Simulation summary

MoCuAl (space group I4mm) was studied in PBEsol, where its DOS within ~0.2 eV of E_F equals 0.511 states/eV per atom, its mean Fermi velocity ⟨v_F⟩ equals 4.741 10⁵ m/s, its isotropically averaged Drude plasma energy equals 5.136 eV, its free-carrier plasma energy in the ab plane equals 5.572 eV, its intraband plasma frequency ω_p (E ∥ c) equals 4.129 eV and its ρ_0λ averaged over transport directions equals 10.22 10⁻¹⁶ Ω m².
Ca2SnSe4 (space group Pbam) was studied in r2SCAN+D3(BJ)-ATM (remark: doubtful), where its hole effective mass m_h* harmonically averaged over directions equals 1.218 m_0.